First-principles data

Compound  Symmetry  System  Functional  Result
Ga1 Pt1 V1  I4mm  -  HISS  DOS near E_F (about ±0.2 eV) 0.505 states/eV per atom; average Fermi velocity 3.041 10⁵ m/s
Bi1 Zr1 (1 0 0) surface  P4/nmm  11.9 Å thick film  GGA-PBEsol  DOS near E_F (about ±0.2 eV) 0.672 states/eV per atom
Al5 Co1 Cu3 (1 0 0) surface  I-4m2  8.0 Å thick film  GGA-PBEsol  DOS near E_F (about ±0.2 eV) 0.400 states/eV per atom; maximum spin magnetic moment on a single atom 0.000 μB
Co5 Fe1 Ni2 (1 0 0) surface  I4/mmm  3.5 Å thick film  PBEsol+SOC  DOS near E_F (about ±0.2 eV) 1.454 states/eV per atom; maximum spin magnetic moment on a single atom 2.894 μB; maximum on-site orbital magnetic moment (absolute value) 0.102 μB
Sb1 Te1 Ti1  Immm  -  r2SCAN+SOC  DOS near E_F (about ±0.2 eV) 0.173 states/eV per atom
Ir1 Sn2 (3 1 1) surface  Fm-3m  5.7 Å thick film  HSE  DOS near E_F (about ±0.2 eV) 0.425 states/eV per atom
Au1 Cu2 Sn4  -  (0001) film, ca. 9 Å thick, in the ordered crystal's own setting, outermost Sn sites occupied by Pb  HSEsol  DOS near E_F (about ±0.2 eV) 0.355 states/eV per atom
C3 Si1 Ta2 W2 (0 1 0) surface  C2/m  7.7 Å thick film  LDA  DOS near E_F (about ±0.2 eV) 0.478 states/eV per atom